Task: estimate the r2SCAN result for CaSeO3 (Pnma).
Answer: V_zz(Ca) -1.50 ×10²¹ V/m², EFG asymmetry parameter η at the Ca site 0.40, Ca quadrupolar coupling magnitude 1.48 MHz, highest nuclear quadrupole resonance frequency of calcium 0.312 MHz, V_zz(Se) -36.0 ×10²¹ V/m² and EFG asymmetry parameter η at the Se site 0.07